{"compound": "interstitial H near the interface of SiO2 on Si(110)", "system": "0.3 Å into the Si from interface 1, bonded to 1 Si at charge +1, bonded to 1 Si at charge -1", "method": "HSE", "remark": "one site in one model; its rebonding leaves an atom further out short of a bond", "total spin moment in charge state 0 [μ_B]": 1, "nearest-neighbour distance of the H atom (H–Si), q = 0 [Å]": 1.487, "Q(H) from IAO analysis, charge state 0 [e]": -0.13, "max. Hirshfeld spin per atom (Si, q = 0) [μ_B]": 0.42}
{"compound": "ordered Mg₀.₂₅Zn₀.₇₅Se", "space_group": "P-43m", "system": "Ge(Se) defect, ordered alloy, chemical potentials referenced to the elemental phases", "method": "rev-vdW-DF2 with HSE06 band edges", "remark": "not checked against measurements", "formation energy with the Fermi level at midgap [eV]": 3.78, "preferred defect charge q with the electron chemical potential at mid-gap [e]": 0.00}
{"compound": "V2N", "space_group": "P-31m", "system": "dissolved Ge, rich limits set by the pure elements or spontaneous vacancies, ignoring other compounds", "method": "RPBE on r2SCAN geometries", "remark": "not checked against measurements", "activation energy for interstitial diffusion at equilibrium under V-rich conditions, referenced to the most stable site [eV]": 3.49, "activation energy for interstitial diffusion at equilibrium under N-rich conditions, referenced to the most stable site [eV]": 4.56}
{"compound": "amorphous oxide with a metal composition of In:Ga:Zn = 10:1:1", "system": "In atom (bonded to 5 O at 2.02 to 2.27 Å), quenched, defect-free, sample ID 6", "method": "HSE06 on r2SCAN geometries", "remark": "such values missed their lab check, which had only other elements; a learned potential made the glass", "¹¹⁵In nuclear quadrupole coupling constant (C_Q) [MHz]": -113}
{"compound": "MgSiO₃ (amorphous)", "system": "reaction Mg-O + H2 → Mg-H + H-O of one molecule with one Mg-O bond, one typical site: 2.21 Å bond, attacked Mg with 5 O neighbors, leaving O with 2 Si and 1 Mg neighbors, angles to the bond 90° and 120°", "method": "rev-vdW-DF2 on r2SCAN+rVV10 geometries", "remark": "barely checked against measurements; a learned potential made the glass; other bonds change too; probably about 0.2 eV too low, to judge by coupled cluster on molecules; the search is unsure in glasses with a metal; the highest of 2 saddles", "ΔE‡ (relative to the separated gas molecule and glass) [eV]": 2.46, "reaction barrier measured from the molecule's most stable state beside the bond [eV]": 2.60}
{"compound": "hafnium(IV) oxide", "space_group": "Pca2₁", "system": "Mg(Hf)–F(O) complex, charge 0, spin 1/2, on the O site with 3 Hf at a mean 2.10 Å, about C1 symmetry, nucleus: O with 1 Mg at 2.10 Å and 2 Hf at 2.24 to 2.27 Å, with the most spin", "method": "HSE", "remark": "this charge is never the stable one; the electron may be partly the host's own", "smallest-magnitude principal value of the ¹⁷O hyperfine tensor [MHz]": 78.2, "intermediate-magnitude principal value of the ¹⁷O hyperfine tensor [MHz]": 79.5, "¹⁷O principal hyperfine coupling constant (largest in magnitude) [MHz]": -299, "core contribution to the ¹⁷O Fermi contact term [MHz]": 107}
{"compound": "reaction Ru(C6H6)(tmm)* → Ru(CH2C(CH)CH2)(C6H6)* + H* on Ru(0001) precovered with 7.5 NH per nm²", "system": "1.59 nm² cell, tmm: trimethylenemethane", "method": "harmonic transition-state theory on rev-vdW-DF2", "remark": "this method missed its lab check on clean surfaces' barriers; the layer has a lower arrangement that the search missed; may be too fast, as any rise to the separated fragments isn't counted", "log10 k_fwd (s⁻¹) at 200 °C": 6.2, "log10 k_fwd (s⁻¹) at 300 °C": 7.3, "log10 k_fwd (s⁻¹) at 400 °C": 8.1}
{"compound": "amorphous In-Zn oxide (In:Zn = 1:1)", "system": "Zn atom (bonded to 4 O at 1.93 to 2.05 Å), defect-free, quenched sample 5", "method": "HSE06 on r2SCAN geometries", "remark": "such values missed their lab check; a learned potential made the glass", "C_Q(⁶⁷Zn) [MHz]": 17.1}